Crystal; Case; Theory; Remark; Stable charge across the gap of amorphous In3GaZn2O8 [e]
V_O with added Cl near the a-Al₂O₃/a-In₃GaZn₂O₈ interface; 0.4 Å into the amorphous Al2O3 from interface 1; hybrid DFT (HSE06); "one site in one model; shallow levels aren't counted"; 1
regular O atom (as a self-trapping site) near the interface of amorphous HfO2 on amorphous In3GaZn2O8; 6.2 Å into the amorphous HfO2 from interface 2, at a site bonded to 2 Hf; DFT (r2SCAN); "one site in one model; shallow levels aren't counted"; 0.00